Computed values

r²SCAN run on CuIrO3 (P2/m) finished: mass per unit volume = 9.28 g/cc, signed distance to the hull of all other phases (positive above) = 57 meV per atom, cohesive energy = 4.73 eV/atom, N(E_F) = 0.32 per eV per atom
r²SCAN run on NaBa3Y(BO3)3Cl (C2221) finished: mass per unit volume = 4.37 g/cc, signed distance to the hull of all other phases (positive above) = 101 meV per atom, cohesive energy = 6.10 eV/atom
r2SCAN+rVV10 run on Zn4InP5 (Cmc21) finished: mass per unit volume = 4.81 g/cc, signed distance to the hull of all other phases (positive above) = 76 meV per atom, cohesive energy = 2.93 eV/atom
r2SCAN+U run on La4Ti2O9 (P2/c) finished: mass per unit volume = 6.46 g/cc, signed distance to the hull of all other phases (positive above) = 80 meV per atom
r²SCAN run on Sc2Si (P4/mbm) finished: mass per unit volume = 3.04 g/cc, signed distance to the hull of all other phases (positive above) = 325 meV per atom, cohesive energy = 4.64 eV/atom, N(E_F) = 0.62 per eV per atom
r²SCAN run on ScTaCo4Al2 (P4/mmm) finished: mass per unit volume = 8.11 g/cc, signed distance to the hull of all other phases (positive above) = -34 meV per atom, cohesive energy = 5.25 eV/atom, N(E_F) = 0.21 per eV per atom
r²SCAN run on Y3InN4 (Cmmm) finished: mass per unit volume = 6.40 g/cc, signed distance to the hull of all other phases (positive above) = 56 meV per atom, cohesive energy = 5.68 eV/atom
r2SCAN+rVV10 run on Sc2SbS5 (P-1) finished: mass per unit volume = 3.41 g/cc, signed distance to the hull of all other phases (positive above) = 76 meV per atom, cohesive energy = 4.73 eV/atom
r2SCAN+U+rVV10 run on Cu2CoSbO5 (Cm) finished: mass per unit volume = 6.26 g/cc, signed distance to the hull of all other phases (positive above) = 85 meV per atom, N(E_F) = 0.15 per eV per atom
r2SCAN+U run on Zn2Ni2O5 (P-1) finished: mass per unit volume = 6.06 g/cc, N(E_F) = 0.10 per eV per atom
r²SCAN run on LaW4N5 (P4/mmm) finished: mass per unit volume = 12.59 g/cc, cohesive energy = 6.82 eV/atom, N(E_F) = 0.204 per eV per atom
r²SCAN run on CuSiO (P2221) finished: mass per unit volume = 4.58 g/cc, signed distance to the hull of all other phases (positive above) = 564 meV per atom, cohesive energy = 4.78 eV/atom, N(E_F) = 0.16 per eV per atom
r²SCAN run on SrZr3CS5 (C2/m) finished: mass per unit volume = 4.35 g/cc, signed distance to the hull of all other phases (positive above) = 69 meV per atom, cohesive energy = 5.88 eV/atom, N(E_F) = 0.15 per eV per atom
rev-vdW-DF2 run on SbB2O3F3 (P-1) finished: mass per unit volume = 3.67 g/cc, signed distance to the hull of all other phases (positive above) = 23 meV per atom
r²SCAN run on Ta3Si (I-4) finished: mass per unit volume = 14.09 g/cc, signed distance to the hull of all other phases (positive above) = 27 meV per atom, cohesive energy = 7.59 eV/atom, N(E_F) = 0.52 per eV per atom; vs experiment: Ta3Si (PTi3 type, P42/n): density 14.11 g/cm³
r²SCAN run on V8WGe (R-3m) finished: mass per unit volume = 8.04 g/cc, signed distance to the hull of all other phases (positive above) = 31 meV per atom, cohesive energy = 5.07 eV/atom, N(E_F) = 0.90 per eV per atom
r2SCAN+rVV10 run on GaSnO2 (C2/m) finished: mass per unit volume = 6.14 g/cc, signed distance to the hull of all other phases (positive above) = 52 meV per atom, cohesive energy = 4.71 eV/atom, N(E_F) = 0.09 per eV per atom
r²SCAN run on Cs3Au3Bi2 (R-3m) finished: mass per unit volume = 7.55 g/cc, signed distance to the hull of all other phases (positive above) = -20 meV per atom, cohesive energy = 2.58 eV/atom
r2SCAN+rVV10 run on CoGe2Se6 (C2/m) finished: mass per unit volume = 5.23 g/cc, cohesive energy = 3.49 eV/atom
r²SCAN run on MnRu2 (Cmcm) finished: mass per unit volume = 10.63 g/cc, signed distance to the hull of all other phases (positive above) = 58 meV per atom, cohesive energy = 5.30 eV/atom, N(E_F) = 0.90 per eV per atom
r2SCAN+rVV10 run on HfAs (Fm-3m), NSP calculation finished: mass per unit volume = 10.80 g/cc, cohesive energy = 5.95 eV/atom, N(E_F) = 0.439 per eV per atom
r²SCAN run on Ti4GaB7 (Cmmm), NSP calculation finished: mass per unit volume = 4.79 g/cc, cohesive energy = 6.39 eV/atom, N(E_F) = 0.184 per eV per atom
r2SCAN+rVV10 run on CuAuSe (Pnma) finished: mass per unit volume = 9.70 g/cc, signed distance to the hull of all other phases (positive above) = 14 meV per atom, cohesive energy = 3.66 eV/atom, N(E_F) = 0.00 per eV per atom
r²SCAN run on MnRhGa2 (P4/mmm) finished: mass per unit volume = 8.97 g/cc, signed distance to the hull of all other phases (positive above) = 66 meV per atom, cohesive energy = 4.01 eV/atom, N(E_F) = 0.37 per eV per atom
r²SCAN run on Li4CoFeS4 (Pc) finished: mass per unit volume = 2.62 g/cc, signed distance to the hull of all other phases (positive above) = 98 meV per atom, cohesive energy = 3.78 eV/atom, N(E_F) = 0.28 per eV per atom
r2SCAN+rVV10 run on NbNiAs2 (Pnma), NSP calculation finished: mass per unit volume = 8.18 g/cc, cohesive energy = 5.02 eV/atom, N(E_F) = 0.372 per eV per atom
r2SCAN+D4 run on Ac2PtBiSb (P-6m2) finished: mass per unit volume = 10.06 g/cc, signed distance to the hull of all other phases (positive above) = 61 meV per atom, N(E_F) = 0.01 per eV per atom
r²SCAN run on NaAgCuAuS2 (P21/c) finished: mass per unit volume = 6.40 g/cc, signed distance to the hull of all other phases (positive above) = 25 meV per atom, cohesive energy = 3.35 eV/atom
r²SCAN run on PmScSiO5 (P21/c) finished: mass per unit volume = 5.07 g/cc, signed distance to the hull of all other phases (positive above) = 25 meV per atom
r2SCAN+rVV10 run on MgZnBeS3 (Pna21) finished: mass per unit volume = 2.92 g/cc, signed distance to the hull of all other phases (positive above) = 49 meV per atom, cohesive energy = 4.02 eV/atom
r²SCAN run on silicon pyrophosphate (P21), NSP calculation finished: mass per unit volume = 3.42 g/cc, cohesive energy = 5.57 eV/atom; vs experiment: SiP2O7 (AIII, monoclinic, P21/c): density 3.046 g/cm³ (single crystal, X-ray density, X-ray diffraction)
r²SCAN run on NiPtF6 (Fm-3m) finished: mass per unit volume = 5.11 g/cc, signed distance to the hull of all other phases (positive above) = 96 meV per atom, cohesive energy = 3.69 eV/atom; vs experiment: NiPtF6 (LiSbF6 type, R-3): density 6.35 g/cm³ (powder)